First-principles data

Crystal, Space group, Case, Theory, Remark, Result
Hf2Si, #140, "Nb-for-Hf substitution (Nb(Hf)), 25% Nb", r²SCAN, -, lattice constant a 6.440 Å; lattice constant c 5.172 Å; mean distance from the doped site to its 15 nearest neighbours 3.127 Å; change in volume per atom -3.561 %
VNiGe(110) slab, #62, 4.6 Å film, r2SCAN+rVV10, -, work function 4.68 eV
Pt, -, "(111) slab, about 9 Å thick, with Pd for the outermost Pt", WC, -, density of states within about 0.2 eV of the Fermi level 2.044 states/eV per atom
Ti2Ta4Nb, #2, "neutral antisite Ta on the Nb sublattice (Ta(Nb)), 35-atom cell", rev-vdW-DF2, -, density of states within about 0.4 eV of the Fermi level 1.423 states/eV per atom
NiCu3Al3, R3m, "(11-20) surface, 5.4 Å film", GGA-PBEsol, -, density of states within about 0.2 eV of the Fermi level 0.478 states/eV per atom
Y2FePt3Ge4, #115, "neutral antisite Y on the Pt sublattice (Y(Pt)) (4-fold site), 30-atom cell", optB88-vdW, -, density of states within about 0.4 eV of the Fermi level 0.611 states/eV per atom; spin polarisation near the Fermi level -23.17 %; largest spin moment on one atom 1.891 μB
NaCuZrS3, #63, "Ag-for-Cu substitution (Ag(Cu)), 1 in 6", HSE, -, lattice constant a 3.720 Å; lattice constant b 13.10 Å; lattice constant c 9.829 Å; mean distance from the doped site to its 4 nearest neighbours 2.465 Å; change in volume per atom 1.241 %
Si3Ge2Sn(010) slab, #8, "4.0 Å film, hydrogen-capped", sX-LDA, -, ionization energy 5.29 eV
CoCu2(001) slab, #10, 12.3 Å film, r²SCAN, -, net magnetic moment 0.61 μB/atom
InAl4Sb5(100) slab, #82, 9.8 Å film, HISS+SOC, -, ionization energy 5.06 eV
CaRuRhC2, #119, -, GGA-PBEsol, -, bulk modulus 125 GPa
LiCu2TaSe4, #111, "Cl-for-Se substitution (Cl(Se)), 1 in 16", DFT-LDA, -, theoretical widest gap near the Fermi level 1.287 eV; theoretical gap between filled and empty levels 0.000 eV
Sc3BiTe2, I4/mmm, "(110) surface, 5.8 Å film", HSEsol, -, density of states within about 0.2 eV of the Fermi level 0.594 states/eV per atom
CaB4O7, #31, "Mg-for-Ca substitution (Mg(Ca)), 1 in 4", PET-OMat-S (machine-learned potential), -, substitution energy 2.30 eV
MoBiO4, #30, -, GGA-PBEsol, -, density of states within about 0.4 eV of the Fermi level 0.348 states/eV per atom; spin polarisation near the Fermi level 38.53 %
LaBiO3, #62, -, GGA-PBEsol, -, formation energy -2.32 eV/atom
La5Tl3, #15, "neutral antisite La on the Tl sublattice (La(Tl)) (next to 8 La and 2 Tl), 32-atom cell", GGA-PBEsol, -, mean outward shift of the defect site's first shell of neighbours 0.017 Å; largest shift of a host atom 0.088 Å
TaRu3Co2Al4(010) slab, #38, 8.4 Å film, GGA-PBEsol, -, surface energy 2.52 J/m2
Y8S7, #139, -, HSE, -, theoretical gap between filled and empty levels 0.000 eV
La2Au4CuGa3, #115, -, GGA-PBEsol, -, formation energy -0.63 eV/atom
BeHgS2(11-20) slab, #160, 9.3 Å film, HSE, -, ionization energy 6.23 eV
Ag3Al(001) slab, #15, 4.7 Å film, HSE, -, theoretical band gap 0.00 eV
Ni3Ti-type TiPt3(0001) slab, -, 6.7 Å film, GGA-PBEsol, -, surface energy 2.13 J/m2
Hf2Ti2Se5Te3, Pm, "sheet, 1 layer", r2SCAN+D3(BJ), -, work function 5.08 eV
W2IrRh3Al2, #107, -, PET-MAD-S 1.6 (machine-learned potential), -, transverse speed of sound in a polycrystal 3.061 km/s; elastic Debye temperature 419.5 K
AgAl, P4/mmm, "(100) surface, 4.3 Å film", vdW-DF, -, density of states within about 0.2 eV of the Fermi level 0.449 states/eV per atom
Sc3CoIn2, #123, "neutral interstitial Co (Co(i)), 24-atom cell, from the pure elements", PET-OMat-S (machine-learned potential), -, formation energy 1.32 eV
YSc2N3(100) slab, #11, 16.9 Å film, mTASK, -, theoretical smallest direct gap 1.399 eV
Nb3VIr4, #139, -, PET-OMAD-S (machine-learned potential), -, formation energy -0.49 eV/atom
Cu2VSe3S, #8, -, r2SCAN+D3(BJ), -, density of states within about 0.4 eV of the Fermi level 0.584 states/eV per atom; energy of mixing from Cu2VS4 and Cu2VSe4 in the P-42m structure -2.897 meV/atom
In4AlSb5(100) slab, #119, 6.9 Å film, DFT-LDA, -, electron affinity 4.65 eV
Pu(010) slab, #70, 9.7 Å film, HSE, doubtful: it includes the strain energy of another functional's geometry, surface energy 1.89 J/m2